{"formula": "AgAlY", "sg": "P6_3/mmc, No. 194", "xc": "r2SCAN", "formation energy [eV/atom]": -0.44}
{"formula": "C10H4Br4N2", "sg": "Cc, No. 9", "xc": "HSE06+D3(BJ)", "remark": "doubtful: the cell isn't fully relaxed", "theoretical band gap [eV]": 4.21}
{"formula": "TiCrAl6", "sg": "P4/mmm", "xc": "TASK", "average DOS within approximately ±0.2 eV of the Fermi level [states/eV per atom]": 0.319, "spin polarisation of the electronic states near the Fermi level [%]": -30.35, "largest on-site spin moment [μ_B]": 3.153}
{"formula": "Ga6AsP5", "sg": "R3", "xc": "HSE06", "theoretical direct band gap [eV]": 2.055}
{"formula": "Ga2AlNAs2", "sg": "P3m1", "xc": "vdW-DF2", "formation energy [eV/atom]": -0.21}
{"formula": "Cs2UO2Br4", "sg": "C2/m", "xc": "PBEsol", "total (electronic + ionic) dielectric constant": 7.2}
{"formula": "BaLi4Sb2", "sg": "R-3m, No. 166", "case": "[0001]–[11-20] shear strain: +2.25%", "xc": "GW (G0W0@r2SCAN)", "onset energy of strong light absorption (abs. coeff. 10/μm) [eV]": 2.287, "589 nm reflectivity [%]": 31.76, "refractive index at a wavelength of 589 nm": 3.581, "extinction coefficient at 589 nm": 0.069, "refractive index at a wavelength of 193 nm": 1.076, "extinction coefficient at 193 nm": 2.118}
{"formula": "HfMgTi2As2", "sg": "I4mm", "xc": "PBEsol+DMFT", "largest lasting magnetic moment of any d shell in the paramagnetic regime [μ_B]": 0.270, "largest instantaneous d-shell moment m_inst [μ_B]": 1.669, "effective mass enhancement": 1.175}
{"formula": "C16H20Te2", "sg": "P-1, No. 2", "xc": "rVV10", "formation energy [eV/atom]": -0.08}
{"formula": "CaFeMgO6Sr", "sg": "F-43m, No. 216", "xc": "PBEsol", "mean atomic volume [Å³/atom]": 12.4}
{"formula": "InLaO6Pt", "sg": "P312, No. 149", "case": "lattice parameters set to LaPtAlO6 values", "xc": "PBEsol", "average DOS within approximately ±0.2 eV of the Fermi level [states/eV per atom]": 0.817}
{"formula": "CdS2Se2Zn3", "sg": "Cmm2, No. 35", "xc": "PBEsol", "volumetric mass density [g/cm3]": 4.981, "average nearest-neighbor distance [angstrom]": 2.390, "length of lattice vector a [angstrom]": 7.916, "b-axis lattice constant [angstrom]": 7.962, "c-axis lattice parameter [angstrom]": 5.613, "mean Cd-site bond distance (CN = 4) [angstrom]": 2.549}
{"formula": "BO4W", "sg": "I-4, No. 82", "xc": "WC", "mean atomic volume [Å³/atom]": 15.6}
{"formula": "Ag2Au4Bi3", "sg": "C2/m, No. 12", "case": "lattice parameters set to Au4Ag2In3 values", "xc": "PBEsol", "average DOS within approximately ±0.2 eV of the Fermi level [states/eV per atom]": 0.360}
{"formula": "Ge4Ir5RuTa2", "sg": "I4/mmm, No. 139", "case": "+1.6% (001) biaxial strain", "xc": "PET-MAD-S 1.6 (machine-learned potential)", "mean atomic volume [Å³/atom]": 14.9}
{"formula": "ordered In0.4Ga0.6As", "sg": "Imm2, No. 44", "xc": "revTPSS", "remark": "doubtful: it includes the strain energy of another functional's geometry", "formation energy [eV/atom]": -0.24}
{"formula": "Bi2Ge2O7", "sg": "C2/m, No. 12", "xc": "r2SCAN", "length of lattice vector a [angstrom]": 7.331, "b-axis lattice constant [angstrom]": 9.091, "c-axis lattice parameter [angstrom]": 4.946, "volumetric mass density [g/cm3]": 6.895, "average nearest-neighbor distance [angstrom]": 1.854, "β (conventional cell) [°]": 99.40}
{"formula": "AuTi2V", "sg": "Ama2, No. 40", "xc": "PBEsol", "mean atomic volume [Å³/atom]": 15.2}
{"formula": "CoNi2Pt3Si3", "sg": "Imm2, No. 44", "case": "+1% [001] uniaxial strain", "xc": "r2SCAN", "mean atomic volume [Å³/atom]": 13.4}
{"formula": "AgInSe2 (AISe)", "sg": "P4_2/m, No. 84", "case": "+1% [100] uniaxial strain, lateral dimensions fixed", "xc": "HLE17", "theoretical band gap [eV]": 2.90, "experiment": "unstrained AgInSe2 (chalcopyrite, I-42d): band gap = 1.24 eV (direct)"}
{"formula": "CuCo4NiGa2", "sg": "R-3m", "xc": "r2SCAN", "theoretical band gap [eV]": 0.00}
{"formula": "SrCaO2", "sg": "R-3m", "case": "+2% biaxial strain in the (0001) plane", "xc": "TASK", "electron band mass [m_0]": 0.58}
{"formula": "Hg2Pb3Te5", "sg": "R-3m, No. 166", "xc": "PET-OMat-S (machine-learned potential)", "elastic stiffness coefficient c11 [GPa]": 45.53, "elastic stiffness coefficient c12 [GPa]": 37.89, "elastic stiffness coefficient c13 [GPa]": 31.63, "elastic stiffness coefficient c33 [GPa]": 53.66, "elastic stiffness coefficient c44 [GPa]": -1.12}
{"formula": "Cd2Hg2MgS5", "sg": "R3m, No. 160", "xc": "PET-OMat-S+D3(BJ) (machine-learned potential)", "remark": "without LO-TO splitting", "ω_max(Γ) [cm^-1]": 359}